1. RbCdSbTe$_3$ in Cmc2$_1$: derived from perturbation theory for the dielectric response (r2SCAN) largest principal refractive index 3.60, average Born effective charge of Sb 5.07 e
2. ScPdAs in F-43m: derived from perturbation theory for the dielectric response (r2SCAN) largest principal refractive index 4.05, average Born effective charge of Pd -1.97 e
3. ZrCl$_4$ (zirconium tetrachloride) in P2/c: derived from perturbation theory for the dielectric response (r2SCAN) largest principal refractive index 1.87, maximum principal-axis Born charge Z* for Zr 4.91 e
4. Hf$_3$Cl$_{10}$ in C2/m: derived from perturbation theory for the dielectric response (r2SCAN) largest principal refractive index 2.59, maximum principal-axis Born charge Z* for Hf 8.33 e
5. ScTeCl in C2/m: derived from perturbation theory for the dielectric response (r2SCAN) largest principal refractive index 2.84, maximum principal-axis Born charge Z* for Sc 4.74 e
6. ScPdP in F-43m: derived from perturbation theory for the dielectric response (r2SCAN) largest principal refractive index 3.84, average Born effective charge of Pd -2.00 e
7. ScTaS$_4$ in P2: derived from perturbation theory for the dielectric response (r2SCAN) largest principal refractive index 3.22, maximum principal-axis Born charge Z* for Sc 5.80 e
8. Ta3O7F in Pmma: derived from perturbation theory for the dielectric response (r2SCAN) largest principal refractive index 2.36, maximum principal-axis Born charge Z* for Ta 9.76 e